Q: What does PET-OMat-S (machine-learned potential) give for neutral interstitial H in Cr [#229] (32-atom cell, chemical potentials of the pure elements)?
A: The formation energy is 0.5 eV.

Q: What does PET-OMAD-S (machine-learned potential) give for In₄GaP₂Sb₃ [#8]?
A: The formation energy is -0.1 eV/atom.

Q: What does vdW-DF-cx give for a (110) slab of CaTe (t ≈ 9 Å, outermost Ca atoms replaced with Mg)?
A: The ionization energy is 4.9 eV.

Q: What does DFT (PBEsol) give for NbPSe(100) surface [#71] (3.4 Å thick)?
A: The density of states within about 0.2 eV of the Fermi level is 0.839 states/eV per atom.

Q: What does r2SCAN meta-GGA give for the (001) surface of insoluble anhydrite (CaSO₄) (7.0 Å thick)?
A: The mean distance to the nearest neighbour is 1.612 Å, the distance between the film's outermost nuclei is 5.877 Å and the shortest distance between two atoms is 1.456 Å.

Task: estimate the r2SCAN meta-GGA result for a neutral C vacancy in MAX-phase Ti₂CGe (32-site supercell).
Answer: density of states within about 0.4 eV of the Fermi level 0.472 states/eV per atom

Q: What does r2SCAN meta-GGA give for Ti₅NbN₆ [#12] (remark: doubtful: it includes the strain energy of another functional's geometry)?
A: The formation energy is -1.8 eV/atom.

Task: estimate the SCAN result for HfTiO₄ [#88].
Answer: calculated band gap 3.6 eV
Measurements on HfTiO4 (orthorhombic, Pbcn) find an optical gap of 3.42 eV (film, as deposited, indirect allowed transition, XPS Hf:Ti 0.48:0.52, optical absorption).

Q: What does MACE-MPA-0+D3(BJ) (machine-learned potential) give for Zr₂TiSi₃O₁₂ [#3]?
A: The volume is 16 Å³/atom.

Task: estimate the PBE+D3(BJ) result for a neutral S vacancy (next to 3 Mo) in TaMo₃S₆Se₂ [#44] (24-site supercell).
Answer: density of states within about 0.4 eV of the Fermi level 0.307 states/eV per atom

Q: What does PBE+D3(BJ) give for a 2D form of SbBiSeTe₂ [#160] (2L)?
A: The cleavage energy is 0.4 J/m2.

Q: What does PBE+D3(BJ) give for a 2D form of Si₂CO₂?
A: The ionization energy is 7.4 eV.